| Crystal | Space group | Case | Functional | Remark | Result |
|---|---|---|---|---|---|
| anatase-type TiO$_{2}$ containing 2 oxygen vacancies and 4 Ti-site Al for every 12 formula units | - | one quasi-random cell, stress-free, space group P1, the ideal anatase cell's axes a ≤ b | DFT (LDA) | the same calculation in PBEsol on the r2SCAN+rVV10 structure missed its lab check | a-axis high-frequency permittivity ε$_{∞}$ 4.85; high-frequency relative permittivity ε$_{∞}$ in the b direction 4.55; high-frequency dielectric constant along c 4.84 |
| TiS(g) + e⁻ → Ti(g) + S⁻(g) | - | - | B2GP-PLYP-D3(BJ)//ωB97X-D3(BJ) | not checked against measurements; a ground state's spin is unsure | thermodynamic energy threshold E$_{thr}$ at 0 K 2.51 eV |
| gaseous hexafluoroacetylacetone (enol) (Hhfac) | - | O atom (bonded to C; accepting an H bond from O), isolated molecule | RPBE ΔSCF on r2SCAN+rVV10 geometries | - | O 1s XPS binding energy on the vacuum scale with single-line experimental calibration 538.70 eV; shift in O 1s core ionisation energy relative to oxygen attached to 2 H in H$_{2}$O gas -1.20 eV |
| amorphous oxide with a metal composition of In:Ga:Zn = 3:1:1 | - | Zn atom (bonded to 4 O; 2.77 Å from the defect) at an O vacancy holding one H (charge -1; as H on metal; the missing O was bonded to 2 In and 2 Zn; nearest metals Ga at 1.6 Å, In at 1.6 Å, Zn at 2.1 Å, Ga at 3.2 Å and Zn at 3.4 Å) | LAK on r2SCAN geometries | such values missed their lab check; a learned potential made the glass; it may ionize in a larger cell; metals trap two of the electrons, and in HSE06 such forms are almost never as stable as charge +1 | nuclear quadrupole coupling constant C_Q of ⁶⁷Zn 31.6 MHz |
| zinc-blende-type GaN alloyed with Zn and Ta at cation fractions of 16.7% and 8.33%, respectively | - | stress-free, one quasi-random Ga36Zn8Ta4N48 cell | DFT-r2SCAN | not checked against measurements | ΔE relative to wurtzite 61.6 meV per formula unit |
| Si(110) with a monolayer of F (one on each outermost Si atom) | - | etch step (*Si)(*SiF)2SiF + HF(g) → (*SiF)2SiF2 + *SiH (HF breaking the Si-Si back bond), 1.25 nm² cell | HSE06-D3(BJ)//r2SCAN+rVV10 with a CCSD(T) cluster correction | not checked against measurements | E$_{ads}$ = E(surface + reactant) − E(surface) − E(reactant) -0.16 eV; energy of the product state with respect to the non-interacting reactants -0.73 eV |
| β-Si3N4(0001) with 6.0 Si-H and 6.0 NH per nm² | - | band of the antisymmetric Si-N stretch of NH bonded to two Si (mixed with the bend of SiH bonded to three N; bend of NH bonded to two Si; 9 modes per cell), 1.5 nm² cell | r2SCAN+rVV10 | such values missed their lab check in r2SCAN+rVV10 | min. harmonic freq. in the band 902 cm⁻¹; ν̃_harm of the band's highest-wavenumber component 943 cm⁻¹ |
| sublimation Cu3(C5ClF6N2)3(s) → Cu3(C5ClF6N2)3(g) (C5ClF6N2 has SMILES FC(F)(F)c1n[n-]c(C(F)(F)F)c1Cl) | - | molecular crystal, space group P-1, 2 formula units per primitive cell, an ordered model of a disordered crystal | r2SCAN+rVV10//rev-vdW-DF2 | the same calculation in rev-vdW-DF2 missed its lab check on differences between like compounds | magnitude of the static lattice energy (vibrations neglected) 208.7 kJ/mol; estimated sublimation enthalpy ΔH$_{sub}$ at 298 K (static ΔE$_{sub}$ − 2RT) 203.8 kJ/mol |
| gaseous Ti(NMe2)2(OH)⁻ | - | singlet, anion of: bis(dimethylamido)(hydroxo)titanium | B2GP-PLYP-D3(BJ)//ωB97X-D3(BJ) | a ground state's spin is unsure | singlet-to-triplet electronic energy change -0.08 eV |
| gas-phase dissociative ionization e⁻ + Rh(thd) → Rh + thd⁺ (rearranged) + 2 e⁻ | - | thd: 2,2,6,6-tetramethyl-3,5-heptanedionato | PBE0-D3(BJ)//ωB97X-D3(BJ) | not checked against measurements; a ground state's spin is unsure; an atom's spin-orbit lowering may be too small | thermodynamic energy threshold E$_{thr}$ at 0 K 9.39 eV |
| surface dissociation step CH$_{3}$CH(CH$_{3}$)CH$_{3}$* + * → CH$_{3}$C(CH$_{3}$)CH$_{3}$* + H* on N/Ti-terminated TiN(100) | - | - | RPBE//rev-vdW-DF2 | the reactant is unbound in this method, so this means little | activation barrier relative to the adsorbed reactant 2.02 eV |
| O vacancy near the amorphous La$_{2}$O$_{3}$/amorphous SiO$_{2}$ interface | - | 0.5 Å into the amorphous La2O3 from interface 1, total charge +1, reaction: H in the O vacancy → the vacancy + H on a nearby anion | DFT-r2SCAN | one path at one site in one model; only H's modes are counted; not checked against measurements | ZPE correction to the forward barrier (H) -0.088 eV; ΔZPE of the forward barrier for D -0.063 eV; ΔE$_{ZPE}$,rev (H) -0.146 eV; ΔE$_{ZPE}$,rev (D) -0.103 eV; zero-point vibrational energy (ZPVE) correction to the energy of reaction, with H 0.057 eV; ΔZPE of reaction for D 0.041 eV |
| amorphous HfO2 between W(110) electrodes | - | W atom (bonded to 10 W at 2.61 to 3.24 Å and 2 Hf at 3.18 to 3.32 Å; in the electrode's outer plane) in a stack | DFT-r2SCAN | one small model of the interface; the stack has a lower, rebuilt form | ground-state atoms-in-molecules (AIM) charge on W -0.26 e |
| bare NiAl(110) | - | I atom (bonded to Ni and Al of the surface) of reacted SiI4 (split into Si (on Al and Ni) and 4 × I (on Al and Ni)), coverage 1.08 per nm² | RPBE ΔSCF on r2SCAN+rVV10 geometries | its lab check passed, but had no case like this; other products may be lower | binding energy E$_{b}$ of the iodine 3d5/2 level with respect to the Fermi energy after calibration to one experimental line 619.32 eV |
| LuAu3 | Pmmn | r2SCAN structure, axes a < c < b | r2SCAN+SOC + Boltzmann transport with a constant relaxation time | the same calculation in r2SCAN missed its lab check on Hall coefficients for a constant mean free path; the mean Hall coefficient's sign depends on the scattering that is assumed | ordinary Hall coefficient R$_{0}$ at 295 K in a weak field parallel to a (negative for electron-like carriers) -3.30 ×10⁻¹⁰ m³/C; ordinary low-field Hall coefficient R$_{H}$ for B ∥ b at 295 K (negative for electrons) -3.30 ×10⁻¹⁰ m³/C; ordinary Hall resistivity per unit field ρ$_{H}$/B at 295 K for weak B along c (negative for electron-like conduction) 0.059 ×10⁻¹⁰ m³/C; directionally averaged low-field Hall coefficient R$_{0}$ at T = 295 K -2.18 ×10⁻¹⁰ m³/C |
| bare W(110) versus amorphous Si3N4 with 4.3 NH2 and 4.3 NH per nm² | - | initial uptake of methoxo(methyl)bis(methylcyclopentadienyl)hafnium after the inhibitor acetylacetone (enol) (100 Pa; a full layer wherever it stays), precursor at 10 Pa | transition-state theory on rev-vdW-DF2//r2SCAN+rVV10 (no better than guessing on published processes) | this method missed its lab check on sticking probabilities; first steps on ideal surfaces, not a film's selectivity; one patch of a glass that a learned potential made; the slab has a lower form; this approach missed its lab check on selectivity; uptake on W(110) may be too high | orders of magnitude by which uptake on W(110) is faster than on Si$_{3}$N$_{4}$ at 150 °C -9.8; orders of magnitude by which uptake on W(110) is faster than on Si$_{3}$N$_{4}$ at 250 °C -7.8; orders of magnitude by which uptake on W(110) is faster than on Si$_{3}$N$_{4}$ at 350 °C -6.4 |